First-principles data

When dissociation of adsorbed BHOC(CF$_3$)(CHC(CF$_3$)(O)) into adsorbed BOC(CF$_3$)(CHC(CF$_3$)(O)) and an adsorbed H atom on the (111) surface of Ir is calculated with RPBE//rev-vdW-DF2 (remark: the barrier may be too low, as DFT didn't follow the whole path), the reaction barrier measured from the adsorbed reactant is 0.37 eV.
We ran r²SCAN-D4//ωB97X-D3(BJ) on the reaction GaHCl$_2$(g) + e⁻ → GaHCl⁻(g) + Cl(g) (remark: not checked against measurements) and found that its 0 K thermochemical threshold energy is 2.45 eV.
We ran r2SCAN meta-GGA on O_i in amorphous Ga$_2$O$_3$ (charge -2, as an oxide ion, with O bonded to Ga at 1.93 Å, Ga at 2.00 Å, Ga at 2.07 Å, Ga at 2.34 Å) (remark: a learned potential made the glass) and found that its harmonic frequency of the defect's highest localized mode with the host clamped is 542 cm^-1 and its net atomic charge of that O from Bader analysis is -1.35 e.
When the reaction RuCp2 → C10H9Ru* + H* (by C-H scission, with the H going to the surface's N; RuCp2 = bis(cyclopentadienyl)ruthenium) at a full inhibitor layer of acetic acid (bound by AcOH → C2H3O2* + ½ H2; 5.6 per nm²), less one molecule per cell, on bare TiN(100) (1.78 nm² cell) is calculated with r²SCAN+rVV10, the interatomic distance between the reacting hydrogen and nitrogen atoms at the transition state is 1.24 angstrom, the interatomic distance between the reacting carbon and hydrogen atoms at the transition state is 1.68 angstrom and the interatomic distance between the reacting carbon and titanium atoms at the transition state is 2.27 angstrom.
We ran r2SCAN meta-GGA on an In atom (neighbours O at 2.06, 2.07, 2.18, 2.22 and 2.27 Å; nearest metal Ga at 3.07 Å; 5.11 Å from the defect) at an O vacancy (charge +1; the missing O was bonded to 1 In, 2 Ga and 1 Zn; nearest metals Ga at 1.9 Å, Ga at 2.1 Å, In at 2.3 Å, Zn at 2.5 Å and Ga at 2.9 Å) in amorphous InGaZnO$_4$ with a low mass density of 4.75 g cm⁻³ (remark: not checked against measurements; a learned potential made the glass; this method's Ga and In couplings were 30 to 70% too small in two measured radicals; the isotropic part lacks core polarization; this form is never the stable one in HSE06) and found that its ¹¹⁵In isotropic hyperfine coupling constant is 166 MHz, its ¹¹⁵In HFCC (smallest-magnitude principal component) is 163 MHz, its principal ¹¹⁵In hyperfine coupling constant of intermediate magnitude is 164 MHz and its ¹¹⁵In hyperfine interaction along the principal axis of strongest coupling is 170 MHz.
We ran RPBE on r²SCAN+rVV10 geometries on a wurtzite-phase Al$_{0.67}$Sc$_{0.33}$N(0001) capacitor with SrO-terminated SrNbO$_3$(001) top and bottom electrodes shorted together (8 cation planes thick, ordered alloy with zigzag chains of the rarer cation, cubic perovskite SrNbO3 strained to fit the film, abrupt single-domain model) (remark: the same calculation in r2SCAN+rVV10 missed its lab check; an electrode reconstructed; carriers spilled into the film in r2SCAN+rVV10, so barriers and fields reflect a pinned band edge, not the interface; includes any change in the interface's bonding) and found that its Φ$_n$(P away from electrode) − Φ$_n$(P toward electrode) is 2.15 eV.
When (di-sec-butylamino)silane adsorbed on hydroxylated α-Al2O3(0001), with 15.3 bridging OH per nm² (coverage 0.73 per nm², intact) is calculated with RPBE-D3//r²SCAN+rVV10 (remark: not checked against measurements), the E$_{ads}$ (negative for stable adsorption) is -0.88 eV.
When oxygen vacancy in amorphous In–Zn–O (In:Zn = 2:1) (168-atom supercell, sample 7, E$_F$ at the CBM, referenced to ½O$_2$) is calculated with HISS (remark: a learned potential made the glass; not checked against measurements), the lowest defect formation energy over all sites, charge state +2 is 2.35 eV and the lowest defect formation energy over all sites, charge state 0 is 2.52 eV.
When gaseous MoOCl(OMe)⁻ (doublet, anion of: chloro(methoxo)oxomolybdenum) is calculated with r²SCAN-D4//ωB97X-D3(BJ), the electronic energy difference E(quartet) − E(doublet) is 0.14 eV.
We ran HSE06-D3//r²SCAN+rVV10 on SiCl$_2$ adsorbate on non-crystalline SiO$_2$ with an areal density of 4.1 OH groups per nm² (non-dissociative adsorption, θ = 0.69 nm⁻²) (remark: the same calculation in r2SCAN+rVV10 missed its lab check; one small patch, and a learned potential made the glass; the surface is metastable, as it has a lower form; at best metastable, as a reacted form is lower in r2SCAN+rVV10) and found that its E$_{ads}$ (negative for stable adsorption) is -1.07 eV.
When the gas-phase reaction CHCNH2 → CHCNH + H is calculated with r²SCAN-D4//PBE0-D3(BJ), the reaction enthalpy Δ$_r$H at T = 298 K is 326.2 kJ mol⁻¹.
When an O atom (bonded to 3 In; 1.54 Å from the defect) at interstitial H (charge -1; as a hydroxyl; nearest metals Ga at 2.3 Å, In at 2.5 Å, In at 2.7 Å, In at 2.7 Å and In at 2.9 Å) in amorphous In-Ga oxide (In:Ga = 1:1) is calculated with r2SCAN meta-GGA (remark: not checked against measurements; a learned potential made the glass; metals trap two of the electrons, and in HSE06 such forms are almost never as stable as charge +1; without the cell's charged background, about 0.2 eV higher per unit of positive charge; with the core hole its sign may differ), the ΔE$_B$(O 1s, initial state) with respect to the pristine-film O average is -0.32 eV and the O 1s binding energy shift without final-state effects, relative to the same atom in the absence of the defect is 0.18 eV.
When the aqueous equilibrium [Hf(OH)6]²⁻ + C6H6O2 ⇌ [Hf(C6H4O2)(OH)4]²⁻ + 2 H2O (ligand, in any protonation state: catecholate) is calculated with PBE0-D3(BJ)/SMD//B3LYP-D4 with 12 explicit outer waters (remark: not checked against measurements, and ωB97M-V/SMD's mean absolute error on binding constants is 1.8 log units; a structure keeps a stray imaginary mode), the logarithmic equilibrium constant log K at 25 °C is 10.4.
When gaseous GaEt (name: ethylgallium) is calculated with ωB97M-V without VV10//ωB97X-D3(BJ), the dipole moment is 0.49 D.
We ran r²SCAN ΔSCF on r²SCAN+rVV10 geometries on a surface N atom (bonded to 2 H and Si, and to Hf of the adsorbate; donating an H bond to N; 0.1 Å above the adsorbate-free surface's top heavy atom; one of 3 alike) beside the adsorbed product of the step Hf-N-H* + AlCl3 → Hf-N-AlCl2* + HCl (earlier: HfCl4 binds at N-H and loses Cl as HCl, then NH3 replaces the grafted group's Cl with NH2, releasing HCl (three times)) on β-Si$_3$N$_4$(0001) slab terminated by 6.0 NH$_2$ and 6.0 NH per square nanometer of surface (adsorbed at a surface density of 0.67 × 10¹⁴ per cm²) (remark: its lab check passed, but had no case like this; the product may have lower forms) and found that its N 1s XPS binding energy referred to the vacuum level of the surface before adsorption and calibrated to a single measured peak is 402.22 eV, its ΔBE(N 1s) vs. the substrate peak is 1.80 eV, its initial-state contribution to the N 1s core-level shift relative to the substrate peak is 1.10 eV and its relaxation contribution to the N 1s chemical shift with respect to the substrate peak is 0.70 eV.
When B_In in free-standing monolayer InSe is calculated with HSE06 hybrid DFT (remark: such sites, shapes and spins missed their lab check), the M$_{tot}$ (spin only, q = 0) is 0.0 μ_B, the nearest-neighbour B–Se distance in charge state 0 is 2.12 angstrom and the Bader charge of B for the defect in charge state 0 is 0.43 e.
When the band of the As-S stretch of S bonded to As and two Ga (mixed with the symmetric Ga-S stretch of S bonded to As and two Ga; one mode per cell) on GaAs(100)-(2×2), ending in As-S pairs (cell area 1.3 nm²) is calculated with r²SCAN+rVV10, the harmonic vibrational wavenumber ν̃ is 301 cm^-1.
When an O atom (bonded to 2 In and 2 Ga at 1.89 to 2.23 Å) in amorphous In-Ga-O with In:Ga = 2:1 (non-defective cell, melt-quench realization 2) is calculated with r²SCAN with semicore states (remark: such values missed their lab check; a learned potential made the glass), the C_Q (e²qQ/h) of ¹⁷O is -1.57 MHz.
When the gas-phase dissociation FNO⁻ (much stretched) → NF⁻ + O is calculated with ωB97M-V//ωB97X-D3(BJ) (remark: not checked against measurements), the ΔE$_{diss}$(0 K) is 6.75 eV.
We ran DFT (PBEsol) on Hf$_{0.5}$Zr$_{0.5}$O$_2$:Ge (Pca2₁, Ge on 3.12% of cation sites) (fully relaxed, one Zr$_{16}$Hf$_{15}$GeO$_{64}$ SQS, uniform switching through the tetragonal P4_2/nmc structure) (remark: the same calculation in r2SCAN+rVV10 missed its lab check; real films switch at far lower fields) and found that its intrinsic E$_c$ from the steepest slope of the path (forward) is 11.4 MV/cm and its intrinsic E$_c$ from the steepest slope of the path (backward) is 10.9 MV/cm.
When a surface O atom (bonded to 3 Ru, and to Hf of the adsorbate; 0.1 Å above the adsorbate-free surface's top heavy atom) beside intact adsorbed Hf(NMe2)4 on (0001) face of ruthenium with 25% of its hcp hollows filled by oxygen in a 2×2 superstructure (adsorbed at a surface density of 0.99 × 10¹⁴ per cm²) is calculated with r²SCAN+rVV10, the minimum O–Ru bond length is 2.08 angstrom, the maximum bond distance r$_{max}$(O–Ru) is 2.09 angstrom and the surface–adsorbate O–Hf bond length is 2.18 angstrom.
When Na on In's site in bixbyite In2O3 [Ia-3] (C2-symmetric In site, neutral) is calculated with r2SCAN meta-GGA, the on-site spring constant k$_{min}$ of sodium in the most compliant direction is 5.0 eV/Å², the middle eigenvalue of the on-site force-constant matrix of Na is 7.4 eV/Å² and the on-site spring constant k$_{max}$ of sodium in the direction of greatest stiffness is 8.4 eV/Å².
We ran r²SCAN+rVV10 on an F atom (bonded to Si of the surface; one of 2 alike) of reacted F2 (split into 2 × F (on Si)) on Si(100)-(2×1), with one NH2 and one H on each dimer, and every NH2 on the same side of the row (coverage 0.85 per nm²) (remark: other products may be lower) and found that its F(adsorbate)-Si(surface) bond distance is 1.61 angstrom and its z coordinate relative to the highest non-hydrogen atom of the slab without adsorbate is -0.1 angstrom.
We ran ωB97X-D3(BJ) on the prereaction complex for gas-phase formation of Ti(OOH)I3 and HI from TiI4 and H2O2 by protonolysis (spin singlet) and found that its S − ΣS(free reactants) at 298 K, 1 bar is -142.4 J/(mol K) and its sum of Hirshfeld charges on the atoms of the first reactant is -0.12 e.